Simulation summary

Compound	Symmetry	System	Method	Result
Hf2GeSiO8	I-4	-	DFT (PBEsol)	m_e* 1.17 m_0
Mn2P2S3Se3	R3	-	SCAN	magnetization M 0.00 μB per atom
monoclinic ordered ZnSn₀.₅Ge₀.₅O₃	C2/m	uniaxial [001] strain of +1%	DFT (PBEsol)	total energy per atom referenced to zero strain 0.680 meV atom⁻¹; tension-positive uniaxial stress 2.230 GPa
Nb3W4Mo	Cmm2	-	PET-OMat-S (machine-learned potential)	compression modulus 232 GPa
Mo₂GaC MAX phase	P6₃/mmc	(0001) in-plane biaxial strain of +1.5%, no out-of-plane cell relaxation	DFT (PBEsol)	average nearest-neighbor distance 2.278 angstrom; min. Mo–1NN distance 2.114 angstrom; longest center-to-vertex distance in the Mo coordination polyhedron 2.114 angstrom
hexagonal zirconium molybdenum nitride ZrMoN₂	P6̄m2	-	WC	elastic-constant Debye temperature T_D 451.6 K
HfIr2	Fd-3m	-	DFT (PBEsol)	D_calc 19.06 g/cm³; average nearest-neighbor distance 2.737 angstrom; lattice parameter a 7.320 angstrom; mean Ir-site bond distance (CN = 6) 2.588 angstrom
monoclinic ordered SnS₀.₂₅Se₀.₂₅Te₀.₅	Pm	-0.8% (001) biaxial strain	GW (G₀W₀@PBE)	calculated band-gap energy 0.97 eV
rhombohedral Ti₂Si₃C₃Sn₂	R3m	-	LAK	density of states within about 0.2 eV of the Fermi energy 0.371 states/eV per atom; spin polarization ratio near the Fermi energy 47.65 %; maximum spin magnetic moment on a single atom 0.268 μ_B
monoclinic ordered Hf₀.₅Ti₀.₅WO₄	P2/m	-1.2% (001) biaxial strain	DFT (r2SCAN)	lattice parameter a 4.752 angstrom; lattice parameter b 2.920 angstrom; c-axis length 9.781 angstrom; D_calc 8.837 g/cm³; average nearest-neighbor distance 1.983 angstrom; min. W–1NN distance 1.910 angstrom
monoclinic Cr₃Se₄	C2/m	uniaxial [010] strain of -0.8%	DFT (PBE)	V/N 19.9 Å³ per atom
rhombohedral lutetium gallium nitride LuGaN₂	R3̄m	-	DFT (PBEsol)	D_calc 10.13 g/cm³; average nearest-neighbor distance 2.215 angstrom; lattice parameter a 3.209 angstrom; c-axis length 15.03 angstrom; mean Lu-site bond distance (CN = 6) 2.283 angstrom
YGa2N3	P-3m1	-	DFT (PBE)	c13 81.92 GPa; c33 367.1 GPa; c44 73.97 GPa; ν_H 0.318; polycrystalline longitudinal elastic wave velocity v_l 6.468 km s⁻¹; transverse elastic wave velocity in the polycrystal 3.341 km s⁻¹
orthorhombic Ti-W compound TiW	Cmmm	+0.8% (010) biaxial strain	EAM (force field)	lowest zone-centre optic mode frequency (negative when imaginary) 100.8 cm^-1
triclinic ordered GaP₀.₂₅As₀.₂₅Sb₀.₅	P1	Cm atomic arrangement with 46% mixed pairs	DFT-LDA	calculated band-gap energy 0.00 eV
orthorhombic tantalum oxide Ta₂O₅	Cmmm	-	DFT (r2SCAN)	hole effective mass m_h* harmonically averaged over directions 2.122 m_0